Calculated properties

Q: What does r2SCAN+rVV10 give for Mn2TiS6 [C2/m]?
A: The E_exf per unit area is 18.9 meV/Å^2, the energy of exfoliation is 61 meV/atom, the exfoliation energy from a more stable stacking is 20.3 meV/Å^2 and the monolayer IP is 5.96 eV.

Task: estimate the DFT-r2SCAN result for a disordered solid solution of LaLuₓSc₁₋ₓO₃ (x = 0.75) [Pnma].
Answer: enthalpy of formation -3.79 eV atom⁻¹

Q: What does r2SCAN+rVV10 give for the (110) surface of PbPo [Fm3̄m] (outermost layer a half layer of PbPo, subsurface PbPo)?
A: The specific surface energy is 0.42 J/m^2.

Task: estimate the DFT-r2SCAN result for the (0001) surface of CaHf₄S₈ [R3̄m] (outermost layer 4 S, subsurface 4 Hf and, on the other side, outermost layer Ca, subsurface 4 S).
Answer: mean surface energy γ 0.43 J/m^2 and isotropic part of the mean tensile surface stress -0.2 N/m

Q: What does DFT-r2SCAN give for the (100) surface of fcc Sn (outermost layer Sn, subsurface Sn)?
A: The outward relaxation of surface Sn atoms relative to the slab center is -0.12 angstrom.

Task: estimate the r2SCAN+rVV10 result for the (110) surface of Hg2CdSeS2 [Cmc21] (ending in HgCdSeS over Hg2S2).
Answer: specific surface energy 0.38 J/m^2

Q: What does DFT-HSE06 give for the Oᵢ defect in Sn₃GeO₈ [Immm]?
A: The zero-phonon line (ZPL) for electron capture at q = +1 is 2.08 eV, the relaxation energy for electron capture in charge state +1 is 1.55 eV, the mean phonon energy of the q → q − 1 electron-capture transition with q = +1 is 91 meV, the lower bound on the HR factor for electron capture at charge +1 is 17.2 and the classical CC-diagram barrier to nonradiative electron trapping by a defect of charge +1 is 0.04 eV.

Task: estimate the r2SCAN+rVV10 with HSE06 band edges result for the F_Te defect in BaCuScTe₂Se [Cmcm].
Answer: (1+/0) level relative to the valence band maximum 1.00 eV and (1+/0) level's depth below the conduction band minimum 0.02 eV

Task: estimate the DFT-HSE06 result for the (101̄2) surface of CaAl2Si2-type BaCd₂As₂ (outermost layer a half layer of Ba, subsurface Cd, from the bulk band edges).
Answer: ionization potential (IP) 3.44 eV

Q: What does r2SCAN with HSE06 band edges give for the Li_Sr defect in scheelite-type SrWO₄ (optimal growth conditions for forming the defect)?
A: The midgap formation energy is 0.76 eV.

Task: estimate the r2SCAN+rVV10 result for C₇H₇ClCuN [P2₁/c].
Answer: vertical distance between the top and bottom atoms of a layer 5.66 angstrom, interlayer distance in the bulk crystal 4.95 angstrom and minimum interatomic separation between neighbouring layers 2.60 angstrom

Q: What does r2SCAN+U+rVV10 give for CoSnBr₆ [C2/c]?
A: The E_hull is 0.0 meV/atom, the ρ is 4.73 g/cm³ and the E_form (SOC) is -0.725 eV atom⁻¹.

Task: estimate the r2SCAN with HSE06 band edges result for Y vacancy in Y3InO6 [R-3].
Answer: free-to-bound emission linewidth at 300 K (electron capture in charge state -2) 0.65 eV

Task: estimate the DFT-r2SCAN result for the (011̄5) surface of AuInO₂ [R3̄m] (outermost layer a half layer of Au, subsurface O, from the bulk band edges).
Answer: ionization potential (IP) 5.02 eV

Task: estimate the DFT-r2SCAN result for Sn as a dilute alloying solute in Ir₃Se₈ [R3̄] (remark: it replaces Se).
Answer: dissolution energy at saturation 0.11 eV and solute relaxation volume 7.0 Å³ per solute atom

Q: What does DFT-HSE06 give for C₂H₃KS₃ [P2₁/c]?
A: The theoretical 1L band gap is 3.44 eV.

Task: estimate the r2SCAN+U result for FeMoO4 [P2/c].
Answer: magnetization M 0.00 Bohr magnetons per atom

Task: estimate the DFT-r2SCAN result for the (111) surface of B2 ZrRu [Pm-3m] (ending in half a plane of Ru over Zr).
Answer: electron work function 3.61 eV

Q: What does r2SCAN with HSE06 band edges give for Ge-site vanadium in Be₂Ge₂AsP₃ [C2] (optimal growth conditions for forming the defect)?
A: The defect formation energy at the valence band maximum (q = +1) is 1.64 eV, the defect formation energy at the valence band maximum (q = 0) is 1.64 eV, the defect formation energy at the valence band maximum (q = -1) is 2.27 eV and the defect formation energy at the valence band maximum (q = -2) is 4.39 eV.

Task: estimate the DFT-HSE06 result for the (100) surface of Dy₃InS₆ [Pnnm] (outermost layer S, subsurface a half layer of Dy, DyS and 2 S, from the bulk band edges) (remark: 4f levels left out).
Answer: ionization potential (IP) 6.19 eV

Q: What does DFT-HSE06 give for MnSnS₄ [P2/m]?
A: The theoretical 1L band gap is 1.40 eV.

Q: What does DFT-r2SCAN give for the (010) surface of BaSrLaBiO6 [P-1] (ending in O over O and O, from the bulk band edges)?
A: The electron affinity (EA) is 3.27 eV.

Q: What does DFT-r2SCAN give for the (110) surface of MgHg₂ [I4/mmm] (outermost layer MgHg₂, subsurface MgHg₂)?
A: The isotropic part of the surface stress tensor (positive for tension) is 1.3 N/m.

Task: estimate the DFT-r2SCAN result for Au as a dilute alloying solute in L10 MnIr (remark: it replaces Ir).
Answer: dissolution energy at saturation 0.40 eV and solute relaxation volume 5.2 Å³ per solute atom